{"formula": "wurtzite ZnO with Be on 25% of the cation sites", "case": "(0001) film at -1% biaxial strain, one quasi-random Zn36Be12O48 cell, uniform polarization reversal through the layered hexagonal structure", "xc": "r2SCAN+rVV10", "remark": "not checked against measurements", "energy barrier to polarisation reversal, ΔEb [meV per formula unit]": 266.8, "E_reversed − E_initial (dopants fixed in place) [meV per formula unit]": -3.4, "spontaneous polarisation along c, taken as half the switched charge [μC/cm²]": 96.7}
{"formula": "reaction Ti(N(CH3)2)2Cl2* → Ti(N(CH3)2)2Cl* + Cl* on Si/Ti-terminated C54-TiSi2(131) (axes a < b < c)", "xc": "r2SCAN+rVV10//rev-vdW-DF2", "remark": "this method puts whole depositions too far uphill", "energy change of the surface reaction, each species adsorbed on its own [eV]": -0.91}
{"formula": "HfF4(-111) surface", "case": "reaction Hf(acac)3* + F* + Hacac(g) → Hf(acac)4* + HF(g) at a top Hf atom (originally bonded to 6 F), 1.78 nm² slab cell", "xc": "r2SCAN+rVV10", "remark": "not checked against measurements; a state may be metastable; crowded by its periodic images", "ΔE_uptake of the ligand [eV]": 0.32}
{"formula": "H_i defect in amorphous In-Sn-Zn oxide, cation ratio In:Sn:Zn = 4:1:1", "case": "averaged over sites", "xc": "r²SCAN", "remark": "a learned potential made the glass; not checked against measurements", "minimum one-hop energy barrier, proton to another O atom, q = +1 [eV]": 0.56}